[PBEsol, Reuss's bound at 300 K] dolomite-type SrSn(BO3)2 (space group R-3): bulk modulus in the Reuss approximation at room temperature calculated with the PBEsol functional = 103 GPa
[PBEsol, Reuss's bound at 300 K] Al₄CO₄ (space group Cc): bulk modulus in the Reuss approximation at room temperature calculated with the PBEsol functional = 127 GPa
[PBEsol, Reuss's bound at 300 K] TaNiB (space group Pnma): bulk modulus in the Reuss approximation at room temperature calculated with the PBEsol functional = 283 GPa
[PBEsol, Reuss's bound at 300 K] FeAl₃ (space group P4₂/mnm): bulk modulus in the Reuss approximation at room temperature calculated with the PBEsol functional = 111.8 GPa